Sn<sub>3</sub>Sr [I4/mmm] was studied in r2SCAN, where its elastic shear modulus equals 24 GPa and its elastic modulus (E) equals 61 GPa.
Within r2SCAN, GaIr<sub>2</sub>SrSi [I4mm] is found to have an elastic shear modulus of 73 GPa and an elastic modulus (E) of 178 GPa.